First-principles data

Ca₄MgTe₄S [Immm] was studied in PBEsol, where its hole mass (harmonic mean over directions) equals 0.576 m_e, its shear modulus (Hill average) equals 27.58 GPa, its Young's modulus (Hill average) equals 68.60 GPa, its highest zone-centre vibration of the computed cell equals 265.3 cm⁻¹, its Poisson's ratio (Hill average) equals 0.244 and its longitudinal speed of sound in a polycrystal equals 4.379 km/s. Ba4RhAsCl2 [P2/m] was studied in r²SCAN (remark: doubtful), where its hole mass (harmonic mean over directions) equals 1.324 m_e. ordered CaSe₀.₂₅Te₀.₇₅ [Cmmm] was studied in MN15-L, where its hole mass (harmonic mean over directions) equals 0.417 m_e. BeZn₃Te₃S [Cm] was studied in PBEsol, where its hole mass (harmonic mean over directions) equals 0.257 m_e, its shear modulus (Hill average) equals 29.97 GPa, its Young's modulus (Hill average) equals 76.77 GPa, its highest zone-centre vibration of the computed cell equals 502.0 cm⁻¹, its energy of mixing from BeZn3Te4 and BeZn3S4 in the I-42m structure equals 30.45 meV/atom and its Poisson's ratio (Hill average) equals 0.281. ReAlSn [I4mm] was studied in PBEsol (remark: doubtful: the gap is so narrow that the bands may be inverted), where its hole mass (harmonic mean over directions) equals 0.626 m_e. YIn2AlN4 [Pm] was studied in r²SCAN, where its hole mass (harmonic mean over directions) equals 1.494 m_e. ordered GaSb₀.₂As₀.₈ [I-4] was studied in r2SCAN+SOC, where its hole mass (harmonic mean over directions) equals 0.102 m_e. Na₂RuZnC₆N₆ [Fm-3m] was studied in LDA, where its hole mass (harmonic mean over directions) equals 1.971 m_e. Within LDA, PbZnSe₂ [R3m] is found to have a hole mass (harmonic mean over directions) of 0.617 m_e, a shear modulus (Hill average) of 17.75 GPa, a Young's modulus (Hill average) of 47.36 GPa, an elastic constant C11 of 77.15 GPa and an elastic constant C12 of 36.89 GPa. SrCa2Cd3Se6 [C2] was studied in PBEsol, where its hole mass (harmonic mean over directions) equals 0.497 m_e, its shear modulus (Hill average) equals 27.29 GPa, its Young's modulus (Hill average) equals 70.61 GPa, its highest zone-centre vibration of the computed cell equals 210.2 cm⁻¹, its Poisson's ratio (Hill average) equals 0.294 and its longitudinal speed of sound in a polycrystal equals 4.119 km/s. Mg2Zn3Se4Te [R3m] was studied in r²SCAN, where its hole mass (harmonic mean over directions) equals 0.468 m_e. HfPtS2Se2 [C2/m] was studied in r2SCAN+rVV10, where its hole mass (harmonic mean over directions) equals 0.430 m_e. Within SOGGA11, SrZn₂P₂ [I4/mmm] is found to have a hole mass (harmonic mean over directions) of 0.298 m_e, a shear modulus (Hill average) of 13.27 GPa, a Young's modulus (Hill average) of 36.70 GPa, an elastic constant C11 of 124.4 GPa and an elastic constant C12 of 14.54 GPa. NiPtBr₆ [R-3] was studied in TASK (remark: not the ground state), where its hole mass (harmonic mean over directions) equals 1.964 m_e and its largest spin moment on one atom equals 1.486 μB. ScLiSe₂ [R3m] was studied in r²SCAN, where its hole mass (harmonic mean over directions) equals 0.411 m_e. ordered Rb₂S₀.₅Te₀.₅ [R-3m] was studied in r²SCAN (remark: doubtful), where its hole mass (harmonic mean over directions) equals 2.679 m_e. ordered Ga₂SeTe₁.₅S₀.₅ [P1] was studied in BLYP, where its hole mass (harmonic mean over directions) equals 0.835 m_e. Within LDA, ordered SiS₀.₅Se₁.₅ [Cm] is found to have a hole mass (harmonic mean over directions) of 1.210 m_e. ordered Cs₀.₅K₀.₅RbTe [P-3m1] was studied in PBEsol, where its hole mass (harmonic mean over directions) equals 0.478 m_e, its shear modulus (Hill average) equals 6.01 GPa, its Young's modulus (Hill average) equals 15.75 GPa, its elastic constant C11 equals 28.53 GPa and its elastic constant C12 equals 19.54 GPa. Within r2SCAN+D3(BJ)-ATM, RhClI2 [C2/m] (remark: doubtful) is found to have a hole mass (harmonic mean over directions) of 1.623 m_e. Within HSE06, ordered InSi₀.₅Ge₀.₅O₃ [P31m] is found to have a hole mass (harmonic mean over directions) of 0.895 m_e, a shear modulus (Hill average) of 53.92 GPa, a Young's modulus (Hill average) of 141.0 GPa, a highest zone-centre vibration of the computed cell of 852.1 cm⁻¹, an energy of mixing from InGeO3 and InSiO3 in the P-31m structure of -13.22 meV/atom and a Poisson's ratio (Hill average) of 0.307. Within HLE17, ordered BaZr₀.₅Ti₀.₅N₂ [I-4] is found to have a hole mass (harmonic mean over directions) of 0.943 m_e. LaBr₂I [R-3m] was studied in TASK, where its hole mass (harmonic mean over directions) equals 1.559 m_e. ordered AgHg₂BSe₁.₅S₂.₅ [P1] was studied in r²SCAN, where its hole mass (harmonic mean over directions) equals 0.269 m_e, its highest zone-centre vibration of the computed cell equals 643.2 cm⁻¹ and its energy of mixing from AgHg2BS4 and AgHg2BSe4 in the Pmn21 structure equals -4.338 meV/atom.